formula & space group & case & method & remark & result \\
\hline
Ru(0001), with a quarter layer of O in hcp hollows (2×2) & - & band of the symmetric Ti-O stretch of O bonded to three Ru and Ti (mixed with the Ru-O stretch of O bonded to three Ru and Ti; one mode per cell) at the reacting site after the step Ti(NMe2)4 → Ti(NMe2)3* + NMe2*, 1.0 nm² cell & r²SCAN+rVV10 & such values missed their lab check in r2SCAN+rVV10; the product may have lower forms & harmonic wavenumber 597 cm-1; harmonic wavenumber with D in place of H 596 cm-1 \\
wurtzite GaN & P63mc & Be on Ga's site next to Mn on Ga's site, charge +1, Cs symmetry, local vibrational mode: the 3rd highest of 3 found about its light atoms, in a phonon gap & DFT (r2SCAN) & its lab check passed, but had no case like this & harmonic wavenumber 435 cm-1; harmonic wavenumber (¹⁵N in place of ¹⁴N at a nearby N) 429 cm-1 \\